At the PET-MAD-S 1.6 (machine-learned potential) level, FrZnAs in P-6m2 shows an elastic constant C44 of 11.00 GPa, a Poisson's ratio (Hill average) of 0.263, a longitudinal speed of sound in a polycrystal of 3.143 km/s, a transverse speed of sound in a polycrystal of 1.783 km/s and an elastic Debye temperature of 185.6 K.
According to r2SCAN+rVV10, the (110) surface of Sc3Ni2Ga in P4/mmm (11.2 Å film) has a surface energy of 1.59 J/m².
At the r²SCAN level, Mg$_{2}$ScZn in I4/mmm shows a lattice constant a of 4.553 Å, a lattice constant c of 15.59 Å, a density of 3.266 g/cm³, a mean distance to the nearest neighbour of 2.895 Å and a shortest distance between two atoms of 2.786 Å.
At the GGA-PBEsol level, the (010) surface of RbHS in P21/m (15.1 Å film) shows an ionization potential of 4.72 eV.
According to LDA, a neutral La-site vacancy (site 5 of 5) in MgLa$_{14}$Bi in P4/mmm (supercell size: 32 atoms, reference: pure elements) (remark: doubtful: it includes the strain energy of another functional's geometry) has a formation energy of 1.75 eV.
According to BEEF-vdW, Hf substituting for Ta in TaRh in P4/nmm (1 in 16) (remark: doubtful: it includes the strain energy of another functional's geometry) has a substitution energy of -0.29 eV.
At the GGA-PBEsol level, InSn$_{3}$Se$_{4}$ in P4/mmm shows an elastic constant C33 of 125.6 GPa, an elastic constant C44 of 11.85 GPa, a Poisson's ratio (Hill average) of 0.307, a longitudinal speed of sound in a polycrystal of 3.758 km/s, a transverse speed of sound in a polycrystal of 1.984 km/s and an elastic Debye temperature of 223.2 K.
At the rVV10 level, neutral H at an interstitial site in BaPtBi in P$\bar{6}$m2 (24-atom supercell) shows a density of states within about 0.4 eV of the Fermi level of 0.639 states/eV per atom.